Relaxed structures from a DFT study of the reaction N2H4* → NH2NH* + H* on Mo(110) precovered with 2.7 N(CH3)2 per nm²

They can include metastable forms and reference structures, such as a clean host or a free molecule. Learned potentials proposed many of the starting structures, and made any amorphous part.

A slab (C6H18Mo64N3), relaxed in rev-vdW-DF2 with the first 32 atoms held:
91
Lattice="10.9074 0 0 -3.6358 10.2836 0 0 0 22.5" pbc="T T F"
Mo 0 0 6
Mo 2.727 0 6
Mo 5.454 0 6
Mo 8.181 0 6
Mo -0.909 2.571 6
Mo 1.818 2.571 6
Mo 4.545 2.571 6
Mo 7.272 2.571 6
Mo -1.818 5.142 6
Mo 0.909 5.142 6
Mo 3.636 5.142 6
Mo 6.363 5.142 6
Mo -2.727 7.713 6
Mo 0 7.713 6
Mo 2.727 7.713 6
Mo 5.454 7.713 6
Mo 0.909 1.285 8.226
Mo 3.636 1.285 8.226
Mo 6.363 1.285 8.226
Mo 9.089 1.285 8.226
Mo 0 3.856 8.226
Mo 2.727 3.856 8.226
Mo 5.454 3.856 8.226
Mo 8.181 3.856 8.226
Mo -0.909 6.427 8.226
Mo 1.818 6.427 8.226
Mo 4.545 6.427 8.226
Mo 7.272 6.427 8.226
Mo -1.818 8.998 8.226
Mo 0.909 8.998 8.226
Mo 3.636 8.998 8.226
Mo 6.363 8.998 8.226
Mo 7.276 2.568 10.444
Mo 3.64 5.133 10.443
Mo 2.704 0.003 10.455
Mo 5.455 0.006 10.479
Mo 8.168 0.02 10.461
Mo -0.893 2.568 10.483
Mo 1.814 2.561 10.486
Mo 4.558 2.557 10.465
Mo -1.806 5.139 10.465
Mo 0.901 5.151 10.455
Mo 6.353 5.151 10.461
Mo -2.726 7.71 10.454
Mo -0.006 7.713 10.451
Mo 2.742 7.71 10.468
Mo 5.44 7.719 10.479
Mo -3.63 10.282 10.466
Mo 2.759 3.881 12.549
Mo 0.869 8.966 12.549
Mo 9.01 1.297 12.578
Mo 5.463 3.916 12.563
Mo 8.181 3.856 12.587
Mo -0.927 6.394 12.608
Mo 1.782 6.404 12.556
Mo 7.304 6.433 12.596
Mo -1.827 9.03 12.609
Mo 6.409 9.007 12.561
Mo 6.358 1.2 12.696
Mo 1.003 1.309 12.707
Mo 3.664 1.343 12.702
Mo -0.064 3.821 12.704
Mo 4.595 6.473 12.687
Mo 3.589 8.95 12.695
N 0.44 2.554 14.445
N 5.027 1.323 14.454
N 4.081 7.691 14.453
H 9.407 1.645 14.761
H 2.369 3.437 14.79
H 5.151 3.462 14.757
H 2.106 6.878 14.775
H 6.03 8.551 14.794
H 1.221 9.497 14.814
C -0.641 2.075 15.322
C 5.167 2.504 15.322
C 1.499 3.03 15.348
C 3.023 7.169 15.333
C 5.166 8.126 15.348
C 4.973 0.169 15.365
H 6.117 2.467 15.887
H 9.844 2.901 15.927
H 3.377 6.282 15.892
H 5.569 7.279 15.936
H 5.904 0.085 15.96
H -0.271 1.281 15.999
H 1.888 2.206 15.979
H 4.331 2.572 16.046
H 1.121 3.837 16.006
H 4.806 8.907 16.047
H 4.115 0.255 16.059
H 2.695 7.933 16.066
